Task: estimate the PET-MAD-S 1.6+D3(BJ) (machine-learned potential) result for ordered CuGa0.5Al0.5O2 (P-3m1) (+1% uniaxial strain along [0001]).
Answer: volume 10.3 Å³/atom

Q: What does PBE+D3(BJ) give for CdSnSb2 (I-42d) (+1.5% biaxial strain in the (001) plane)?
A: The volume is 35.0 Å³/atom.